compound & symmetry & system & method & remark & result \\
\hline
Sc$_2$ZnSi$_2$ & No. 127 & - & HSE06 & - & theoretical bandgap 0.00 eV \\
Li$_2$TlRhO$_4$ & No. 10 & - & HSE06 & - & bulk modulus B$_0$ 107 GPa \\
YCuIn$_5$ & No. 123 & - & r2SCAN+SOC & - & near-Fermi-level density of states (DOS, window half-width ≈ 0.2 eV) 0.375 states/eV per atom \\
Ir2InGe & P4/mmm & - & HSE06 & without LO-TO splitting & highest-frequency Γ mode without LO–TO splitting 249 1/cm \\
BaCaZn$_2$Ga$_2$ & No. 164 & - & HSE06 & - & formation energy from the elements -0.40 eV per atom \\
WTlOBr$_4$ & No. 12 & +1.6% biaxial strain parallel to (100) & r2SCAN+rVV10 & - & V/N 26.4 Å³ per atom \\
Li2SiS3 & Cc & - & HSE06 & - & theoretical bandgap 4.32 eV \\
Mg$_4$CuZn & No. 97 & - & optB86b-vdW & - & near-Fermi-level density of states (DOS, window half-width ≈ 0.4 eV) 0.357 states/eV per atom \\
V$_2$S$_3$ & No. 167 & P = 6 GPa & GGA-PBEsol & - & V/N 14.4 Å³ per atom \\
K4GaBr5 & I4 & +2% biaxial strain in the (001) plane & PET-MAD-S 1.6 (machine-learned potential) & - & elastic strain energy 3.117 meV/atom; average of the two in-plane principal stresses (tension taken as positive) 0.661 GPa \\
WRu$_3$Al$_2$ & No. 123 & - & HSE12s & - & near-Fermi-level density of states (DOS, window half-width ≈ 0.4 eV) 0.319 states/eV per atom \\
ZrVAs$_2$ & No. 186 & - & GGA-PBEsol & not the ground state & near-Fermi-level density of states (DOS, window half-width ≈ 0.2 eV) 0.875 states/eV per atom; degree of spin polarisation around E$_F$ 56.67 %; G$_{Hill}$ 35.03 GPa; E$_{Hill}$ 96.02 GPa; elastic stiffness c11 138.1 GPa; elastic stiffness c12 129.4 GPa \\